SrMnIn3 in Pm-3m, no. 221, -1% [001] uniaxial strain; r²SCAN+rVV10; net magnetic moment: 0.0 μB per atom